Computed values

compound	symmetry	system	functional	surface energy γ [J m-2]
ThCoBi	F-43m	(110) surface, no spin	r2SCAN meta-GGA	1.06